Computed values

Within r2SCAN+rVV10, monolayer WSi2N4 on Bi(01-12) is found to have an out-of-plane spacing between the 2D layer and the electrode of 3.518 Å.